Within the study of a defect in HSE06 (with r2SCAN's lattice and size correction), a Mo-on-Ta substitution (MoTa) in Bi7O18Ta3 (P1) is found to have a donor level below the CBM (HSE06) of 1.55 eV, a defect acceptor charge transition level (CTL) relative to E_V from the HSE06 hybrid functional of 2.76 eV and a HSE06-calculated depth ΔE of the deepest defect level from the closer of E_c and E_v of 1.55 eV.
MnPt5Sb (P4/mmm) was studied in DFT-r2SCAN, where its net spin moment equals 0.66 μ_B/atom.
LaCuS3 (P21) was studied in DFT-r2SCAN, where its net spin moment equals 0.00 μ_B/atom.
As at infinite dilution in C3Si2Ti5 MAX phase was studied in DFT-r2SCAN, where its solution energy of As on the C site equals 1.75 eV, its solution energy of As on the C site at saturation equals 2.80 eV and its volume change per As atom substituting for C equals 13.6 Å3.
Within DFT-r2SCAN, the S interstitial (S_i) in Cu3Si (P63/mmc) is found to have a relaxation volume Ω_rel of an interstitial sulfur atom of 27.7 Å3 and a ΔM_tot of the cell on adding one S atom of 0.00 μB.
Ni8Si (I4/mmm) was studied in DFT-PBEsol, where its elastic shear modulus equals 98 GPa and its Young's modulus of elasticity equals 258 GPa.
Within DFT-r2SCAN, AcAu4Zn6 (P-6m2) is found to have a formation energy of -0.42 eV/atom.
Within DFT-r2SCAN, a (110)-oriented surface of Ni6Pr3Si2 (Im-3m) (remark: on the PrNiSi side of (110), N next to Pr, H to Pr and Si) is found to have a r2SCAN final-state (FS) energy of NH3 split into neighbouring adsorbates of -1.87 eV.
Within r2SCAN+D4, a (0001)-oriented surface of rhombohedral Bi2Se3 (R-3m) is found to have a surface formation energy of 0.13 J/m^2.
A (331)-oriented surface of Laves phase Bi2K was studied in r2SCAN+rVV10, where its work function Φ equals 3.14 eV.
Within r2SCAN+rVV10, Al7N8Sc (Cm) is found to have a K_0 of 201 GPa.
Within DFT-r2SCAN, a (011)-oriented surface of O4TiV (C2221) is found to have a surface formation energy of 0.87 J/m^2.
Within r2SCAN+rVV10, F8MnNa2 (Pnma) is found to have a mean atomic volume of 10.6 Å3/atom.
Interstitial Cu in MgCd3Te4 (P-43m) was studied in r2SCAN+rVV10, where its interstitial copper binding energy equals -2.28 eV, its relaxation volume Ω_rel of an interstitial copper atom equals 18.5 Å3 and its ΔM_tot of the cell on adding one Cu atom equals 0.00 μB.
HfSi53 (F-43m) was studied in DFT-HSE06, where its mean atomic volume equals 20.4 Å3/atom.
O4PdSm2 (Cmce) was studied in DFT-HSE06 (remark: 4f moments left out), where its net spin moment equals 0.00 μ_B/atom.